Calculated properties

InGaO3 (R3c), -0.8% biaxial strain in the (11-20) plane | GGA-PBEsol | ΔE vs. the undeformed cell 1.414 meV per atom | average in-plane stress (σ_xx + σ_yy)/2 (tensile > 0) -2.295 GPa
ordered InAs0.75Sb0.25 (Cm), -1% biaxial strain in the (001) plane | PET-OMat-S (machine-learned potential) | ΔE vs. the undeformed cell 1.564 meV per atom | average in-plane stress (σ_xx + σ_yy)/2 (tensile > 0) -0.803 GPa
ordered ZrGe0.5Si0.5O4 (I-4), -1.2% uniaxial strain along [110] | PW91 | ΔE vs. the undeformed cell 1.313 meV per atom | uniaxial stress (tension positive) -3.404 GPa
ordered Si0.75Sn0.25 (P-4m2), -0.8% biaxial strain in the (001) plane | GGA-PBE | ΔE vs. the undeformed cell 1.306 meV per atom | average in-plane stress (σ_xx + σ_yy)/2 (tensile > 0) -1.048 GPa